the RPA on the rivals' mixture (on r²SCAN's orbitals) predicts that TbWC2 in Pnma has a RPA energy relative to competing phases of 6 meV/atom.